Calculated properties

## Mn3(AsO4)2 [P21/c]
r²SCAN+U results
theoretical smallest direct band-gap energy E<sub>g</sub>,dir: 2.39 eV

## Li<sub>2</sub>B<sub>2</sub>Se<sub>5</sub> [Cmcm, #63], gap: HSE06, wavelength: 589, thickness: 500
r²SCAN with independent particles and HSE06's gap, at 589 nm results
n at 589 nm (for ħω < direct E<sub>g</sub>): 2.42
birefringence at 589 nm (if below the direct band gap): 0.572

## γ-In2Se3 [P61]
derived from G0W0@HSE06 results
G0W0 correction to the HSE06 band gap: 0.47 eV

## La<sub>2</sub>Mn<sub>3</sub>ZnGe<sub>4</sub> [P-4m2, #115]
r2SCAN results
heat of formation: -0.63 eV per atom

## Sr<sub>2</sub>FeN<sub>2</sub> [P-1, #2]
r2SCAN results
volume: 18.5 Å^3/atom

## Ni<sub>5</sub>In [P6/mmm, #191]
r2SCAN results
D<sub>calc</sub>: 8.94 g cm⁻³
E<sub>hull</sub> (compound itself excluded from the hull): 138 meV/atom
atomization energy per atom: 4.21 eV per atom
electronic DOS g(E<sub>F</sub>): 0.88 per eV per atom

## cubic perovskite AgMgF<sub>3</sub>
r2SCAN results
theoretical E<sub>g</sub>: 2.70 eV

## BaSe<sub>2</sub>S [P-42<sub>1</sub>m, #113]
the RPA on formation and cohesion (on r²SCAN's orbitals) results
E<sub>coh</sub> (RPA): 3.55 eV per atom
RPA formation energy: -1.23 eV per atom